We ran ωB97M-V//ωB97X-D3(BJ) on gaseous CoF3⁺ (sextet, cation of: cobalt trifluoride) (remark: a ground state's spin is unsure) and found that its electronic energy of the quartet relative to the sextet is 0.12 eV.

We ran ωB97M-V/C-PCM//B3LYP-D4 on the aqueous cleavage of the Si-Si bond of SiH2(SiH3)-SiH3 (a cluster model of silicon) by H2F3⁻ (3 further explicit waters, etchant at 1 mol/L, associative path) (remark: this method missed its lab check; the change with temperature is unreliable) and found that its log10 of the Eyring rate per bond in s⁻¹ (80 °C, 1 mol/L of etchant) is -4.4.

When gaseous NMe2 (name: dimethylaminyl radical) is calculated with ωB97M-V//ωB97X-D3(BJ) (remark: not checked against measurements; spin-contaminated), the vertical ionization energy is 9.43 eV.

We ran PBE0-D3(BJ)/SMD//B3LYP-D4 with 12 explicit outer waters on the aqueous complexation reaction [Ru(H2O)6]3+ + C7H6N2 = [Ru(C7H6N2)(H2O)5]3+ + H2O (ligand, in any protonation state: benzimidazole) (remark: the same calculation in ωB97M-V/SMD missed its lab check; the method's mean absolute error on like measurements is 2.2 log units) and found that its log10 of the binding constant at 25 °C is 9.7.

We ran ωB97X-D3(BJ) on gaseous NbEtCl4⁻ (doublet, anion of: tetrachloro(ethyl)niobium) and found that its Hirshfeld charge on the Nb atom is 0.57 e, its Hirshfeld charge on the ethyl ligand is -0.25 e, its least positive Hirshfeld charge on one Cl atom is -0.36 e, its most positive Hirshfeld charge on one Cl atom is -0.29 e, its Hirshfeld spin population on the Nb atom is 0.82 and its Hirshfeld spin population on the ethyl ligand is 0.02.

We ran r2SCAN+rVV10 on the band of the bend of CH bonded to two C and Hf (the 5th highest in wavenumber of 5 such; 2 modes per cell) at the reacting site after the step O-H* + Hf(MeCp)2Me(OMe) → O-Hf(MeCp)2(OMe)* + CH4 on SiO2(101) (α-cristobalite, 4.9 single silanols/nm²) (cell area 1.6 nm²) (remark: such values missed their lab check in r2SCAN+rVV10; the product may have lower forms) and found that its harmonic wavenumber (intensity-weighted mean) is 809 cm-1 and its harmonic wavenumber with D in place of H is 624 cm-1.

When the reaction Si-O + H2O → Si-OH + H-O of one molecule with one Si-O bond in amorphous ZrSiO4 (lowest found in a search over such bonds) is calculated with rev-vdW-DF2 on r2SCAN+rVV10 geometries (remark: barely checked against measurements; a learned potential made the glass; probably about 0.2 eV too low, to judge by coupled cluster on molecules; the search is unsure in glasses with a metal), the transition-state energy (relative to the free gas and the empty glass) is 0.08 eV.

We ran ωB97M-V//ωB97X-D3(BJ) on gaseous HfCp2(OMe)⁻ (anion of: bis(cyclopentadienyl)(methoxo)hafnium) (remark: more diffuse functions might bind the anion more; the ion is at best metastable) and found that its ground-state spin multiplicity is 1.

When argon replacing rhodium at the 60-degree (1/2)⟨110⟩ dislocation in Rh (space group Fm-3m) (Burgers vector b = 1/2⟨110⟩, ξ = ⟨110⟩, glide on (111), linear defect density of 1 per 8.0 Å) is calculated with DFT (PBEsol) (remark: the same calculation in r2SCAN missed its lab check in other metals), the binding energy to the dislocation (positive if they attract) is 1.33 eV.

We ran a collision-limit estimate on ωB97M-V//PBE0-D3(BJ) on the gas-phase reaction AlCl(OiPr)2 → AlCl(OiPr) + OiPr (remark: not checked against measurements) and found that its log10 of an upper bound on the high-pressure rate constant in s⁻¹ (200 °C) is -33.4, its log10 of an upper bound on the high-pressure rate constant in s⁻¹ (300 °C) is -24.0 and its log10 of an upper bound on the high-pressure rate constant in s⁻¹ (400 °C) is -17.4.

We ran DFT (r2SCAN) on a defect pair of a nitrogen vacancy and a carbon-on-nitrogen substitution (V_N–C_N) in 2H-AlN (charge +2, atom: N with 5 Al at 1.93 to 2.20 Å, 4.8 Å from the defect) and found that its Bader charge of N (ground state) is -2.43 e and its change in the Bader charge of N (from the perfect crystal) is -0.03 e.

When an O atom (neighbours Zn at 1.93 Å (which has 5 O), Zn at 1.95 Å (4 O), Zn at 1.97 Å (4 O)) in In-Ga-Zn oxide (amorphous, 2:1:2 metal atomic ratio) (defect-free, melt-quenched sample 4, broadened by 1 eV, energy scale aligned to the experimental peak of ZnO) is calculated with r2SCAN with half a core hole (remark: not checked against measurements; a learned potential made the glass), the peak cross-section of the O K-edge absorption (1st of 2 peaks) is 1.35 Mb and the peak cross-section of the O K-edge absorption (2nd of 2 peaks) is 0.42 Mb.